{"compound": "orthorhombic Pd2BiTe", "space_group": "Pbcm", "method": "r²SCAN", "formation energy [eV/atom]": -0.3}